| crystal | symmetry | system | functional | lowest zone-centre optic mode frequency (negative when imaginary) [cm⁻¹] |
|---|---|---|---|---|
| V4GaGe | P4/mmm | biaxially strained by -2% in the (001) plane | PBEsol | 140.5 |
| NiCu3In2 | P-3m1 | biaxially strained by +1.2% in the (10-10) plane | PBEsol | 76.21 |